Simulation summary

Compound  Symmetry  Functional  Remark  Formation energy [eV per atom]
ordered Cs0.5Rb0.5VN2  No. 216  PBEsol+SOC  -  -0.84
NbTiSSe3  No. 156  r²SCAN+D3(BJ)  -  -1.14
BaCa2SiO5  No. 111  MACE-MPA-0 (machine-learned potential)  -  -2.98
TiCr2  Fd-3m  LDA  -  -0.12
WMoN (tungsten molybdenum nitride)  No. 129  SG4  -  -0.22
ScIn2N3  P-3m1  MS2  -  -0.56
Sn2TiS3Se3  No. 146  MS-B86bl  doubtful: it includes the strain energy of another functional's geometry  -0.54
ordered SrAg4Zn0.5Hg0.5  No. 187  BLYP  -  -0.24
Heusler ZrPd2Al  No. 225  revTPSS  -  -0.80
YCo2Ni2Sn intermetallic  No. 65  SCAN+rVV10  -  -0.29
Pd3Cd2 intermetallic  No. 139  LAK  doubtful: it includes the strain energy of another functional's geometry  -0.32
Sr3Ca3SiS8  No. 166  r2SCAN  -  -2.02